DFT results

initially bare Si(100), with buckled dimers (p(2×2)), then modified (added Br: 13.5 per nm²), recoil ejection of Br from the surface, kick along the outward normal to the Br atom, which has 1 Br-Si bond to the surface and is outermost, 1.18 nm² cell at 0 K, one trajectory after a recoil of 5.369 eV
functional: r2SCAN molecular dynamics
magnetisation integrated within the Br's atomic spheres at t = 15.6 fs: 0.00 μ_B
magnetisation integrated within the Br's atomic spheres at t = 33.2 fs: 0.00 μ_B
magnetisation integrated within the Br's atomic spheres at t = 50.58 fs: 0.00 μ_B
magnetisation integrated within the Br's atomic spheres at t = 78.3 fs: 0.00 μ_B
magnetisation integrated within the Br's atomic spheres at t = 110.1 fs: 0.40 μ_B
magnetisation integrated within the Br's atomic spheres at t = 157.79 fs: 0.50 μ_B